rev-vdW-DF2 run on Ge_ad on free-standing ML 2H-MoSe2 finished: stable charge state at midgap Fermi level = 0.00 e
r2SCAN on r2SCAN+rVV10 geometries run on bare (010) surface of NiSi (space group Pnma, b < a and b < c), O atom (bonded to C; O-C 1.14 Å; one of 3 alike) of intact adsorbed dicobalt hexacarbonyl tert-butylacetylene, surface concentration Γ = 0.44 nm⁻² (remark: the thin slab distorts; the surface is metastable, as it has a lower form; partly dissociated, with a bond stretched by over 18%; a bond of the surface opens) finished: ground-state Bader charge of O = -1.14 e, range of initial-state O 1s core-level shifts among like atoms (max − min) = 0.11 eV
PBEsol ΔSCF on r2SCAN+rVV10 geometries run on clean (-111)-oriented monoclinic ZrO2 surface, Si atom (bonded to 3 H and N; one of 2 alike) of intact adsorbed trisilylamine, surface concentration Γ = 0.75 nm⁻² (remark: not checked against measurements; at best metastable, as a reacted form is lower) finished: ΔE_B(Si 2p3/2) relative to gaseous SiH3(NSi2H6) (reference Si bound to 3 H and N) = -1.26 eV
hybrid DFT (HSE06) run on zircon-type HfSiO4, silicon–vacancy defect pair (SiHf–VO), charge +1, spin 1/2, about Cs symmetry, nucleus: O with 1 Si at 1.63 Å and 2 Hf at 2.09 to 2.31 Å, 3.27 Å from the atom with the most spin, mean of 2 alike (remark: this charge is never the stable one) finished: ¹⁷O isotropic hyperfine coupling constant = -3.80 MHz, anisotropic ¹⁷O hyperfine coupling constant b (A∥ = a + 2b) = -1.57 MHz, atomic spin population (Voronoi partitioning) = 0.018 electrons, p-orbital spin population in the atom's PAW sphere = 0.006 electrons
DFT (r2SCAN) run on W substituting for Ru at the coincidence interface of RuAl(110) with O-terminated α-quartz SiO2(0001), one solute atom per 1.26 nm², matched at 10:6 surface cells, rotated by 0°, SiO2 strained by 1.1% and -1% (remark: not checked against measurements; an idealized interface, with no sites tried inside the SiO2; the partner has distorted; may not be fully relaxed; the host has moments that may be an artifact; the interface was relaxed in a higher electronic state; the conductor would break within itself first; the fracture surfaces are metastable; the bare oxygen-rich face may have a lower form) finished: free-surface segregation energy (substitutional, bulk RuAl reference, solute on the RuAl fracture face, negative = binding) = -2.33 eV
DFT (r2SCAN) run on amorphous In-Ga-O with In:Ga = 1:2, O atom (bonded to 3 In and 1 Ga; 3.27 Å from the defect) at an O vacancy (charge +2; the missing O was bonded to 1 In and 2 Ga; nearest metals In at 2.4 Å, Ga at 2.5 Å, Ga at 2.6 Å, Ga at 2.8 Å and Ga at 3.2 Å) (remark: not checked against measurements; a learned potential made the glass; includes a lasting rearrangement of the glass; without the cell's charged background, about 0.2 eV higher per unit of positive charge; with the core hole its sign may differ) finished: O 1s binding energy shift in the initial-state approximation, relative to the O mean in the pristine film = -0.31 eV, ΔE_B(O 1s, initial state) with respect to the same site in the defect-free cell = -0.09 eV
PBEsol ΔSCF on r2SCAN+rVV10 geometries run on (2×2) adatom and rest-atom reconstruction of bare Si(111), Hf atom (bonded to 4 Cl, and to Si of the surface) of intact adsorbed HfCl4, surface concentration Γ = 0.65 nm⁻² (remark: its lab check passed, but had no case like this; the real surface's full reconstruction is left out; partly dissociated, with a bond stretched by over 18%; its calibration, in a metal, may not carry over; at best metastable, as a reacted form is lower; less sure, as electrons probably drifted into a level that the hole pulls down; less sure for a transition metal in a compound) finished: Hf 4f7/2 binding energy (referenced to the vacuum level of the adsorbate-free surface, calibrated to one measured line) = 21.36 eV
DFT (PBEsol) run on diffusion of the interstitial N along the coincidence interface of Al3Sc(111) with Ti-terminated TiN(111), 1:4 lattice match, 0° rotation, strains of -3.4% and -3.4% in TiN (remark: the same calculation in r2SCAN missed its lab check; an idealized interface) finished: point-defect segregation energy from bulk Al3Sc (negative if exothermic) = -1.04 eV
DFT (r2SCAN) run on W2N (space group I41/amd), migration of the iron interstitial finished: net Bader charge of the Fe atom in the transition state = -0.03 e, local magnetic moment on Fe in the transition state = 0 μB, transition-state relaxation volume = 17.0 Å³, nearest iron-nitrogen distance at the transition state = 2.01 Å, nearest iron-tungsten distance at the transition state = 2.12 Å
DFT (r2SCAN) run on amorphous phase of In-Ga-Zn-O with 2:1:1 cation stoichiometry, O atom (bonded to 2 In and 1 Ga; to 3 In and 1 Ga without the defect; 3.12 Å from the defect) at interstitial H (charge -1; as a hydroxyl; nearest metals Ga at 2.2 Å, Zn at 2.3 Å, In at 2.4 Å, In at 3.0 Å and In at 3.0 Å) (remark: such values missed their lab check; a learned potential made the glass; it may ionize in a larger cell; metals trap two of the electrons, and in HSE06 such forms are almost never as stable as charge +1; the sign means little, as η is near 1) finished: ¹⁷O QCC (C_Q) = -4.20 MHz, asymmetry parameter η of the electric field gradient tensor = 0.95
PBEsol at r2SCAN's lattice run on α-SnO, fluorine–hydrogen defect pair (F_O–H_i), q = 0, C2 (near-C2v) symmetry finished: average distance between the defect H atom and 2 neighboring Sn atoms = 1.945 Å, average distance between the defect F atom and 2 neighboring Sn atoms = 2.156 Å
DFT (PBEsol) run on monolayer of SiS isostructural with SnS, diagonal-polar structure, own optimized cell (remark: not checked against measurements; the gap closes away from the polar form, so it's sensitive to the k-mesh; the gap closes, so it's sensitive to the k-mesh) finished: total energy with respect to the polar structure = 140.08 meV per 4-atom cell
B3LYP-D4/C-PCM run on first intermediate (INT1) in the aqueous reaction of H3PO4 with Si(NHSiH3)2(NH2)-NH2 (silicon nitride cluster model, Si-N scission), 3 further explicit waters, etchant at 1 mol/L, associative path; at this point: adduct finished: d(Si–N) for the bond to the leaving group = 1.755 Å, Si–O distance to the incoming group = 1.820 Å, bond angle between the newly attached and departing groups = 93 deg
r2SCAN+rVV10 run on N2 adsorbed on bare TiN(111), ending in Ti, coverage 1.08 per nm², intact (remark: this method missed its lab check; the slab's magnetism is unchecked; the slab's magnetism is probably much exaggerated) finished: electronic adsorption energy ΔE_ads, exothermic negative = -3.31 eV
binary-encounter-Bethe (BEB) theory on G0W0 levels//ωB97X-D3(BJ) run on gaseous AlH3(NMe3), name: trihydrido(trimethylamine)aluminium (remark: not checked against measurements) finished: electron-impact TICS at 100 eV = 14.8 Å², electron-impact TICS at 200 eV = 11.5 Å², electron-impact TICS at 500 eV = 6.59 Å², electron-impact TICS at 1000 eV = 3.96 Å²
DFT (r2SCAN) run on o-HfO2 (Pca21) with 6.25 cation % Y filled layer by layer into adjacent cation planes stacked along [001] and compensating vacancies at 1.56% of the O positions, zero stress, Hf30Y2O63 supercell, homogeneous polarization switching via the tetragonal phase finished: P_s along c (ΔP/2) = 48.0 μC/cm2